Computed values

Formula  Space group  System  Method  Remark  Calculated energy gap [eV]
C4H12Ge  Pnma, orthorhombic  -  HISS  -  7.55
SnCuCo  I4mm, tetragonal  P = 8 GPa  PBEsol+DMFT  -  0.00
Pt5Co2Fe  Cmmm, orthorhombic  -  HSE06  -  0.00
Hg4P6N12O  I-43m, cubic  -  DD-r2SCANH  -  2.70
Al3Pt2Nb  P4/mmm, tetragonal  -  PBEsol  -  0.00
AlPtV  P63/mmc, hexagonal  spin-restricted  PBEsol  -  0.00
In4Ag5Ni  C2/m, monoclinic  ε_biax = +1.2% in the (001) plane  PBEsol  -  0.00
Ga2Hf2Fe  P4/mbm, tetragonal  -  MS-PBEl  -  0.00
V2Nb2S5Se3  P3m1, trigonal  P = 3 GPa  HSE06+D3(BJ)  -  0.00
As4S3Te3  Cm, monoclinic  -  B3LYP  -  1.20
C6H6IP  P21/m, monoclinic  uniaxial strain ∥ [010]: -0.8%  HSE03  -  3.35
TiCaP2O8  C2/m, monoclinic  ε_biax = +1.2% in the (100) plane  CAM-B3LYP  -  7.26
TiAg2Cl6  R-3, rhombohedral  at the lattice parameters of Ag2ZrCl6  GW (G₀W₀@r2SCAN)  -  3.13
ZnNi2Br6  P-31m  -  GW (G₀W₀@HSE06)  -  5.16
Sn2Au2Sr  P4/nmm, tetragonal  at the lattice parameters of SrAu2Zn2  HISS+SOC  -  0.00
Co4MnTi  F-43m, cubic  +3% biaxial strain in (001), no Poisson relaxation  r2SCAN  doubtful  0.00